{"compound": "SrCaMg4Ag2", "space_group": "Pmm2", "method": "MS1", "remark": "doubtful: it includes the strain energy of another functional's geometry", "formation energy from the elements [eV per atom]": -0.20}
{"compound": "BrCl2RbSr", "space_group": "No. 127", "method": "PBEsol+D3(BJ)", "remark": "doubtful: it includes the strain energy of another functional's geometry", "formation energy from the elements [eV per atom]": -2.36}
{"compound": "CaLa4MgSSe5", "space_group": "No. 6", "method": "PBEsol", "formation energy from the elements [eV per atom]": -1.87}
{"compound": "GeSSe", "space_group": "No. 25", "system": "sheet, 1-layer", "method": "MS1", "remark": "doubtful: it includes the strain energy of another functional's geometry", "formation energy from the elements [eV per atom]": -0.25}
{"compound": "barium lanthanum vanadium oxide BaLaVO4", "space_group": "No. 63", "method": "HSE06", "remark": "doubtful: it includes the strain energy of another functional's geometry", "formation energy from the elements [eV per atom]": -3.04}
{"compound": "CoNi5Ru6Ti2W2", "space_group": "No. 121", "method": "PET-OMat-S (machine-learned potential)", "formation energy from the elements [eV per atom]": -0.21}
{"compound": "Cr2Se2ClI", "space_group": "Pmm2", "system": "sheet, 1 layer", "method": "r²SCAN+rVV10", "formation energy from the elements [eV per atom]": -0.96}
{"compound": "In2TeS", "space_group": "R3m", "method": "rVV10", "formation energy from the elements [eV per atom]": -0.41}
{"compound": "vanadium manganese bromide V2MnBr6", "space_group": "No. 12", "system": "sheet, 1-layer", "method": "LDA", "remark": "not the ground state; doubtful: it includes the strain energy of another functional's geometry", "formation energy from the elements [eV per atom]": -0.97}
{"compound": "titanium copper telluride Ti6CuTe2", "space_group": "No. 189", "method": "HSE06", "formation energy from the elements [eV per atom]": -0.40}
{"compound": "ordered In0.8Al0.1Ga0.1As", "space_group": "No. 8", "method": "r²SCAN", "formation energy from the elements [eV per atom]": -0.41}
{"compound": "nickel indium tin antimonide Ni6In2Sn3Sb", "space_group": "No. 25", "method": "PET-OMat-S (machine-learned potential)", "formation energy from the elements [eV per atom]": -0.21}
{"compound": "strontium aluminum oxide SrAl4O7", "space_group": "No. 15", "method": "r²SCAN+D3(BJ)-ATM", "formation energy from the elements [eV per atom]": -3.34}
{"compound": "LuScAg4O8", "space_group": "I-4", "method": "SevenNet-0 (machine-learned potential)", "formation energy from the elements [eV per atom]": -1.31}
{"compound": "intermetallic TiCoAl", "space_group": "No. 107", "method": "HSE06", "remark": "doubtful: it includes the strain energy of another functional's geometry", "formation energy from the elements [eV per atom]": -0.28}
{"compound": "barium tantalum oxide Ba3Ta2O7", "space_group": "No. 139", "method": "optB86b-vdW", "remark": "doubtful: it includes the strain energy of another functional's geometry", "formation energy from the elements [eV per atom]": -3.11}